r2SCAN with semicore states run on amorphous InGaZnO₄ quenched at 270 K/ps, In atom (bonded to 6 O at 2.10 to 2.57 Å), no defects, quench #6 (remark: such values missed their lab check, which had only other elements; a learned potential made the glass) finished: ¹¹⁵In C_Q = 170 MHz
RPBE//r2SCAN+rVV10 run on F-covered amorphous Al₂O₃ (7.2 F atoms/nm²), reaction Al(Me2amd)2* + F* + H(Me2amd)(g) → Al(Me2amd)3* + HF(g) (Me2amd = N,N'-dimethylacetamidinate) at a top Al atom (originally bonded to 2 O and 2 F), surface unit cell of 1.11 nm² (remark: not checked against measurements; crowded by its periodic images; one patch of a glass that a learned potential made; the surface is metastable, as it has a lower form) finished: ligand uptake energy (negative = exothermic) = 1.54 eV